r²SCAN+rVV10 predicts that the (110) surface of Cu3NbTe2Se2 (Cmm2) (remark: may be polar) has an E_surf of 0.7 J m-2.

DFT (r2SCAN) gives a (103)-oriented surface of Ti-Tc-Ga compound TiTcGa (I4mm) (remark: may be polar) an E_surf of 2.2 J m-2.

DFT (r2SCAN) gives a (10-11)-oriented surface of Nb2CP MAX phase an E_surf of 2.1 J m-2.

DFT (r2SCAN) gives a (001)-oriented surface of molybdenum manganese boride (MoMnB2) (Pmmn) (without spin polarization) an E_surf of 2.6 J m-2.

r²SCAN+U gives a (100)-oriented surface of neodymium iron garnet (Nd3Fe5O12) (remark: may be polar) an E_surf of 1.4 J m-2.

DFT (r2SCAN) gives a (107)-oriented surface of V-Zn compound VZn2 (I4/mmm) an E_surf of 1.7 J m-2.

r²SCAN+rVV10 gives a (001)-oriented surface of SbS2 (C2/m) an E_surf of 0.2 J m-2.

r²SCAN+rVV10 predicts that a (100)-oriented surface of Bi4As3S (Pm) has an E_surf of 0.4 J m-2.

DFT (r2SCAN) gives a (331)-oriented surface of α-CaF2 an E_surf of 0.7 J m-2. Measurements on CaF2 (Fm-3m) find a surface energy of 0.45 J/m² (experimental).

DFT (r2SCAN) gives a (151)-oriented surface of Ta-Pd compound TaPd5 (Cmmm) an E_surf of 1.8 J m-2.

DFT (r2SCAN) gives a (110)-oriented surface of V-W compound VW (Cmmm) an E_surf of 3.5 J m-2.

DFT (r2SCAN) predicts that a (0001)-oriented surface of cobalt silicide (Co3Si) (P6_3/mmc) (without spin polarization) has an E_surf of 2.5 J m-2.

DFT (r2SCAN) predicts that a (111)-oriented surface of Pd-Cu-Ga compound PdCu5Ga2 (P-4m2) has an E_surf of 1.4 J m-2.

r²SCAN+rVV10 gives a (211)-oriented surface of B2 LaZn (remark: perhaps lowered by a distortion) an E_surf of 1.1 J m-2.

DFT (r2SCAN) gives a (211)-oriented surface of pyrochlore In2Ru2O7 (remark: may be polar) an E_surf of 1.6 J m-2.

DFT (r2SCAN) gives a (231)-oriented surface of copper germanide (Cu4Ge) (I4/m) an E_surf of 1.2 J m-2.